Simulation summary

ZnIn2SnN4 (space group Pmn2_1), gap: HSE06, wavelength: 193, period: 100, width: 30, height: 150 by an index that was given by hand (remark: with an index that was given by hand) → wire-grid transmittance at 193 nm 28 %, film's refractive index n at 193 nm 2.21, film's extinction coefficient k at 193 nm 1.17